Computed values

Sc4GaTe2Se in P2/m | DFT-r2SCAN | plasma energy 3.17 eV | RMS Fermi velocity 4.96 ×10⁵ m/s | electrical resistivity times electron MFP 25.1 ×10⁻¹⁶ Ω m² | ħω_p,min 2.75 eV | Drude plasma energy (maximum over directions) 3.45 eV | product of resistivity and electron mean free path along the most favourable axis 21.4 ×10⁻¹⁶ Ω m²